Calculated properties

Ta5CuS in F-43m was studied in r2SCAN, where its first-neighbor distance r(Ta–S) equals 2.42 Å, its first-neighbor distance r(Ta–Cu) equals 2.65 Å and its distance between nearest tantalum atoms equals 2.84 Å.
Within r2SCAN, orthorhombic LaAgIn₂ in Cmcm is found to have a first-neighbor distance r(Ag–In) of 2.93 Å, a distance between nearest indium atoms of 2.93 Å and a first-neighbor distance r(La–Ag) of 3.29 Å.
Heusler LiAg2Sn in Fm-3m was studied in r2SCAN, where its first-neighbor distance r(Ag–Sn) equals 2.87 Å and its first-neighbor distance r(Li–Ag) equals 2.87 Å.
Cs2Li2CaI6 in C2/m was studied in r2SCAN+rVV10, where its first-neighbor distance r(Li–I) equals 2.60 Å, its first-neighbor distance r(Ca–I) equals 3.11 Å and its first-neighbor distance r(Cs–I) equals 3.84 Å.